| Crystal | Symmetry | Case | Functional | Result |
|---|---|---|---|---|
| rhombohedral TiTaC2 (titanium tantalum carbide) | No. 166 | +1.5% biaxial strain in the (0001) plane | PET-OMat-S (machine-learned potential) | ΔE vs. the undeformed cell 8.307 meV atom⁻¹; average in-plane stress (σ_xx + σ_yy)/2 (tensile > 0) 8.175 GPa |
| rhombohedral B2NP | No. 160 | -2.4% biaxial strain in the (0001) plane | PET-OMAD-S (machine-learned potential) | ΔE vs. the undeformed cell 14.89 meV atom⁻¹; average in-plane stress (σ_xx + σ_yy)/2 (tensile > 0) -11.68 GPa |
| trigonal Ge2Si | No. 156 | +1.5% uniaxial strain along [11-20] | GFN1-xTB (tight binding) | ΔE vs. the undeformed cell 1.616 meV atom⁻¹; uniaxial tensile stress (negative in compression) 1.439 GPa |
| monoclinic Hf3ZrSe5Te3 | No. 6 | -3% biaxial strain in the (001) plane | r2SCAN+rVV10 | ΔE vs. the undeformed cell 17.59 meV atom⁻¹; average in-plane stress (σ_xx + σ_yy)/2 (tensile > 0) -3.757 GPa |
| monoclinic GaB4P5 | No. 8 | +2.4% shear strain between [001] and [010] | PET-MAD-S 1.6 (machine-learned potential) | ΔE vs. the undeformed cell 2.557 meV atom⁻¹; shear stress 2.650 GPa |
| tetragonal Cd2SO | No. 123 | -0.5% biaxial strain in the (110) plane | DFT (PBE) | ΔE vs. the undeformed cell 0.485 meV atom⁻¹; average in-plane stress (σ_xx + σ_yy)/2 (tensile > 0) -0.894 GPa |
| C15 TaV2 | No. 227 | -0.8% uniaxial strain along [111] | PET-OMat-S (machine-learned potential) | ΔE vs. the undeformed cell 0.281 meV atom⁻¹; uniaxial tensile stress (negative in compression) -0.801 GPa |
| rhombohedral MgLa2WO6 (magnesium lanthanum tungsten oxide) | No. 148 | +3.6% biaxial strain in the (11-20) plane, other dimensions held | DFT (PBE) | ΔE vs. the undeformed cell 29.27 meV atom⁻¹; average in-plane stress (σ_xx + σ_yy)/2 (tensile > 0) 9.396 GPa |
| hexagonal TiO2 (titanium oxide) | No. 180 | +4.5% shear strain between [1-100] and [11-20] | Buckingham (force field) | ΔE vs. the undeformed cell 1.705 meV atom⁻¹; shear stress 0.570 GPa |
| Fe2Co3Pt | Cmmm | -1% biaxial strain in the (001) plane | PET-OMat-S (machine-learned potential) | ΔE vs. the undeformed cell 0.662 meV atom⁻¹; average in-plane stress (σ_xx + σ_yy)/2 (tensile > 0) -0.758 GPa |
| orthorhombic SnGe2SiO8 | No. 35 | +2% biaxial strain in the (001) plane, other dimensions held | MACE-MPA-0+D3(BJ) (machine-learned potential) | ΔE vs. the undeformed cell 10.57 meV atom⁻¹; average in-plane stress (σ_xx + σ_yy)/2 (tensile > 0) 8.100 GPa |
| hexagonal Zn4Ga2O7 (zinc gallium oxide) | No. 194 | +1.5% uniaxial strain along [11-20], other dimensions held | DFT (PBEsol) | ΔE vs. the undeformed cell 1.614 meV atom⁻¹; uniaxial tensile stress (negative in compression) 3.405 GPa |
| pyrite-type PtSb2 | Pa-3 | +2% biaxial strain in the (001) plane | PET-OMat-S (machine-learned potential) | ΔE vs. the undeformed cell 11.42 meV atom⁻¹; average in-plane stress (σ_xx + σ_yy)/2 (tensile > 0) 3.724 GPa |
| monoclinic SnSiO4 | No. 4 | +3% biaxial strain in the (001) plane | DFT (PBE) | ΔE vs. the undeformed cell 3.394 meV atom⁻¹; average in-plane stress (σ_xx + σ_yy)/2 (tensile > 0) 0.981 GPa |
| monoclinic ZrO2 | - | -0.8% biaxial strain in the (100) plane | DFT (PBE) | ΔE vs. the undeformed cell 1.978 meV atom⁻¹; average in-plane stress (σ_xx + σ_yy)/2 (tensile > 0) -3.041 GPa |
| orthorhombic Ba2ZrTiO6 (barium zirconium titanium oxide) | No. 38 | +0.5% uniaxial strain along [100] | PET-MAD-S 1.6 (machine-learned potential) | ΔE vs. the undeformed cell 0.239 meV atom⁻¹; uniaxial tensile stress (negative in compression) 1.130 GPa |